Calculated properties

PBE run on sodium zinc antimonide, film with its surfaces parallel to the (100) planes, about 9 Å thick, with magnesium in place of the outermost zinc finished: electron affinity χ = 3.12 eV
HSE06+D4 run on LuInAsCl, neutral missing Cl atom (v_Cl) in a sheet, cell size N_atoms = 36 (remark: doubtful) finished: electron affinity χ = 2.97 eV
r²SCAN+rVV10 run on ordered W₀.₅Mo₀.₅Te₂ [Pmmn], free-standing 2D crystal, 1-layer-thick film finished: electron affinity χ = 3.85 eV
HSE06@PBE run on MgSiSb2 [Pna21], (010) surface, 4.5 Å film finished: electron affinity χ = 3.98 eV
PBE run on In₂AlAs₃ (1 0 0) [I4̄m2], t_film = 4.3 Å finished: electron affinity χ = 3.62 eV
RPBE run on molybdenum disulfide, neutral missing Mo atom (v_Mo) in a sheet, cell size N_atoms = 36 finished: electron affinity χ = 5.40 eV
HSE06@PBE run on germanium monosulfide, neutral S-on-Ge antisite (S_Ge) in a sheet, cell size N_atoms = 32 (remark: doubtful) finished: electron affinity χ = 3.15 eV
HSE06@PBE run on ordered Ge₀.₅Si₀.₅O₂ (1 0 0) [P2₁], t_film = 13.2 Å finished: electron affinity χ = 4.93 eV
PW91 run on α-cristobalite SiO2 [P41212], (001) surface, 7.1 Å film finished: electron affinity χ = 4.73 eV [experiment: SiO2 (amorphous): electron affinity 0.9 eV (298 K)]
HSE06@PBE run on alpha-platinum dioxide [P6₃mc], free-standing 2D crystal, 2-layer-thick film finished: electron affinity χ = 5.08 eV
PBE+D4 run on ordered CdS₀.₅Se₀.₅ (112̄0) [R3m], t_film = 6.3 Å finished: electron affinity χ = 4.04 eV
r²SCAN run on sodium tetrachlorobismuthate [C2/m], free-standing 2D crystal, 2-layer-thick film finished: electron affinity χ = 4.70 eV
WC run on hafnium silicate (1 0 0) [P4̄2₁m], t_film = 9.0 Å finished: electron affinity χ = 2.65 eV
HSE06@PBE run on MgZnO2 [R-3m], (11-20) surface, 4.5 Å film finished: electron affinity χ = 3.73 eV
PBE run on magnesium titanate, film with its surfaces parallel to the (0001) planes, with a thickness of about 9 Å finished: electron affinity χ = 2.02 eV
r²SCAN run on BiScInSbTe₆, free-standing 2D crystal (remark: doubtful) finished: electron affinity χ = 4.92 eV
HSE06@PBE run on CdGeCl₆ [R3], free-standing 2D crystal, 1-layer-thick film finished: electron affinity χ = 4.84 eV
HSE06@PBE run on WSSe [Cm], free-standing 2D crystal, 1-layer-thick film finished: electron affinity χ = 3.31 eV
HSE06@PBE run on zinc blende aluminum arsenide (1 1 0) [F4̄3m], t_film = 8.1 Å finished: electron affinity χ = 3.94 eV [experiment: AlAs (F-43m): electron affinity 3.5 eV (approximate value)]
PBE0@PBE run on GaAl₄P₃As₂ (1 0 0) [Imm2], t_film = 4.0 Å finished: electron affinity χ = 3.12 eV
LDA run on AlB₂P₃ (1 1 0) [Cmc2₁], t_film = 10.3 Å finished: electron affinity χ = 4.36 eV
r²SCAN+D3(BJ) run on InGa₅Se₄S₂ [Cm], free-standing 2D crystal, 1-layer-thick film (remark: doubtful) finished: electron affinity χ = 3.72 eV
rVV10 run on Hg₂GeO₄ [Fddd], free-standing 2D crystal, 2-layer-thick film finished: electron affinity χ = 4.70 eV
PBEsol run on ordered CdSe₀.₅Te₀.₅ (112̄0) [P3m1], t_film = 4.4 Å finished: electron affinity χ = 3.52 eV
r²SCAN run on ordered Hf₀.₅Zr₀.₅O₂, film with its surfaces parallel to the (010) planes, ~10 Å thick, indexed on the ordered crystal's axes finished: electron affinity χ = 3.49 eV
HSE06@PBE run on gallium niobate (0 1 0) [Cmmm], t_film = 13.4 Å finished: electron affinity χ = 4.60 eV
PBE run on boron arsenide, Al incorporated on the B sublattice (Al_B) in a sheet, 1/16 substitution finished: electron affinity χ = 4.01 eV
PBEsol run on magnesium silicide, film with its surfaces parallel to the (111) planes, with a thickness of about 15 Å finished: electron affinity χ = 2.94 eV
r²SCAN run on ScGa₃C₃ (112̄0) [P6̄m2], t_film = 8.6 Å finished: electron affinity χ = 3.45 eV
PBEsol run on ordered Mg₀.₅Cd₀.₅Te (112̄0) [P3m1], t_film = 4.6 Å finished: electron affinity χ = 3.20 eV
HSE06 run on Cd₂Zn₃S₃Se₂ (112̄0) [R3m], t_film = 4.0 Å finished: electron affinity χ = 3.14 eV
PBE0@PBE run on rock salt thallium bromide (0 0 1), t_film = 10.2 Å finished: electron affinity χ = 2.36 eV